{"compound": "rhombohedral Fr2LiAl3F12", "space_group": "R-3m", "method": "r2SCAN+SOC", "valence-band spin-splitting energy [meV]": 0.00, "valence-band spin-splitting strength α_v [eV Å]": 0.00, "SOC-induced conduction-band spin splitting [meV]": 0.00, "conduction band spin splitting parameter α_c [eV Å]": 0.00}
{"compound": "alpha-distrontium diphosphate", "method": "r2SCAN+SOC", "valence-band spin-splitting energy [meV]": 0.00, "valence-band spin-splitting strength α_v [eV Å]": 0.00, "SOC-induced conduction-band spin splitting [meV]": 0.00, "conduction band spin splitting parameter α_c [eV Å]": 0.00}
{"compound": "AgHg2PaBr6", "space_group": "P-3m1", "method": "r2SCAN+SOC", "valence-band spin-splitting energy [meV]": 0.00, "valence-band spin-splitting strength α_v [eV Å]": 0.00, "SOC-induced conduction-band spin splitting [meV]": 0.00, "conduction band spin splitting parameter α_c [eV Å]": 0.00}
{"compound": "triclinic CsHS2O7", "space_group": "P-1", "method": "r2SCAN+SOC", "valence-band spin-splitting energy [meV]": 0.00, "valence-band spin-splitting strength α_v [eV Å]": 0.00, "SOC-induced conduction-band spin splitting [meV]": 0.00, "conduction band spin splitting parameter α_c [eV Å]": 0.00}
{"compound": "rhombohedral AlSbO3", "space_group": "R-3", "method": "r2SCAN+SOC", "valence-band spin-splitting energy [meV]": 0.00, "valence-band spin-splitting strength α_v [eV Å]": 0.00, "SOC-induced conduction-band spin splitting [meV]": 0.00, "conduction band spin splitting parameter α_c [eV Å]": 0.00}
{"compound": "Tl2PbI2Cl2", "space_group": "I4/mmm", "method": "r2SCAN+SOC", "valence-band spin-splitting energy [meV]": 0.00, "valence-band spin-splitting strength α_v [eV Å]": 0.00, "SOC-induced conduction-band spin splitting [meV]": 0.00, "conduction band spin splitting parameter α_c [eV Å]": 0.00}
{"compound": "rhombohedral Bi2Sb2Te3Se3", "space_group": "R3m", "method": "r2SCAN+SOC", "valence-band spin-splitting energy [meV]": 73, "valence-band spin-splitting strength α_v [eV Å]": 1.2, "SOC-induced conduction-band spin splitting [meV]": 230, "conduction band spin splitting parameter α_c [eV Å]": 3.0}
{"compound": "monoclinic RbLiSi2O5", "space_group": "P2_1", "method": "r2SCAN+SOC", "valence-band spin-splitting energy [meV]": 1, "SOC-induced conduction-band spin splitting [meV]": 0.00}